Task: estimate the r2SCAN result for Mg on Hf's site next to Mg on Hf's site in HfO2 [Pca21] (remark: the host may rearrange around Mg_Hf–Mg_Hf(0)).
Answer: transition level above valence band (0/-2) 0.45 eV